Compound & Space group & System & Theory & Remark & Result \\
\hline
Ba₃Mg₆Pt₃Ag₂Au & #42 & - & PBEsol & - & mass per unit volume 7.291 g/cc; mean NN distance 2.843 Å; a-axis length 6.220 Å; unit cell dimension b 18.70 Å; c-axis lattice parameter 12.19 Å; Au–neighbour distance averaged over the 5 closest atoms 2.794 Å \\
VAl2Cl8 & C2/c & neutral V interstitial, 44-atom cell, from the pure elements & HSE06+D3(BJ) & doubtful: it includes the strain energy of another functional's geometry & formation enthalpy 4.01 eV \\
Ni₄ZnO₅(1 0 0) surface & #12 & t_film = 4.3 Å & HSE06 & not the ground state & maximum local spin moment 1.535 Bohr magnetons \\
K₂NiF₆(1 1 1) surface & #225 & t_film = 14.0 Å & r2SCAN & - & ionization potential (IP) 8.14 eV \\
UBC(1 0 0) surface & #63 & t_film = 9.0 Å & PBEsol+SOC & - & density of states within about 0.2 eV of the Fermi energy 1.564 states/eV per atom \\
SrInP & P4/nmm & - & PET-OMat-S (machine-learned potential) & - & Voigt–Reuss–Hill shear modulus 22.10 GPa; Young's modulus (Voigt–Reuss–Hill average) 54.70 GPa; c11 61.60 GPa; c12 33.50 GPa; c13 10.47 GPa; c33 80.98 GPa \\
V₃Ni₂ & #139 & - & vdW-DF & - & calculated energy band gap 0.00 eV \\
Ti3Ir4In & P4/mmm & neutral In vacancy, 32-atom cell & r2SCAN & - & mean outward displacement of first-shell atoms from the defect site -0.097 Å; displacement d_max of the most displaced host atom 0.294 Å \\